Computed values

When intermetallic Cs2RbGa9 (space group I-4m2) is calculated with PBEsol (remark: doubtful: it includes the strain energy of another functional's geometry), the ΔH_mix relative to RbGa3 (I-4m2) and CsGa3 (I-4m2) is -0.951 meV per atom.